r²SCAN predicts that Ga_Sn (site 2 of 4) in ordered Sn0.5Ge0.0625Si0.4375 (P-4, #81) (1/16 substitution) has a ΔE_sub of 0.0 eV.
GGA-PBEsol predicts that N_O (site 3 of 4) in ordered Sn0.25Ge0.75O2 (P2/m, #10) (1/32 substitution) has a ΔE_sub of 4.3 eV.
GGA-PBEsol predicts that Ag_Cd in ordered Cd0.4Zn0.6O (Imm2, #44) (1/6 substitution) has a ΔE_sub of 2.8 eV.
r2SCAN+SOC predicts that Ge_In in La3Ir8In (R3m, #160) (1/4 substitution) (remark: doubtful: it includes the strain energy of another functional's geometry) has a ΔE_sub of 0.5 eV.
r2SCAN-L gives Bi_Nb (site 3 of 3) in BaNb7O9 (P4/mmm, #123) (1/14 substitution) (remark: doubtful: it includes the strain energy of another functional's geometry) a ΔE_sub of 4.8 eV.
vdW-DF3-opt1 predicts that Zn substituting for Sc in AlB2-type ScB2 (P6/mmm) (1 in 8) (remark: doubtful: it includes the strain energy of another functional's geometry) has a ΔE_sub of 3.6 eV.
BEEF-vdW predicts that Ni substituting for Al in YbAl2 (Fd-3m) (1 in 16) (remark: doubtful: it includes the strain energy of another functional's geometry) has a ΔE_sub of -0.2 eV.
LDA predicts that Sn substituting for P in CsNaCuP (P21/m) (1 in 8) (remark: doubtful: it includes the strain energy of another functional's geometry) has a ΔE_sub of 1.8 eV.
PET-OMat-S (machine-learned potential) gives Mn_Fe in Zr3FeSi3 (C2/m, #12) (1/6 substitution) a ΔE_sub of 0.2 eV.
mBEEF predicts that Sc_In in rh-indium sesquioxide (1/16 substitution) (remark: doubtful: it includes the strain energy of another functional's geometry) has a ΔE_sub of -5.0 eV.
LDA gives Ca_Na (12-fold site) in Na2Ge3P3 (P-1, #2) (1/8 substitution) (remark: doubtful: it includes the strain energy of another functional's geometry) a ΔE_sub of -0.6 eV.
LDA predicts that Li_Mo in body-centered cubic molybdenum (1/32 substitution) (remark: doubtful: it includes the strain energy of another functional's geometry) has a ΔE_sub of 0.9 eV.
optPBE-vdW gives F_O in K2Pb2O3 (I2_13, #199) (1/12 substitution) (remark: doubtful: it includes the strain energy of another functional's geometry) a ΔE_sub of -0.7 eV.
SOGGA predicts that Ag_Al (4-fold site) in Bi2Al4O9 (Pbam, #55) (1/8 substitution) has a ΔE_sub of 9.0 eV.
GGA-PBEsol gives Ag substituting for Nb in L12 NbRu3 (Pm-3m) (1 in 8) (remark: doubtful) a ΔE_sub of 3.1 eV.
GGA-PBEsol gives C_Si (site 9 of 10) in SnGeSi10 (P3m1, #156) (1/40 substitution) a ΔE_sub of 2.1 eV.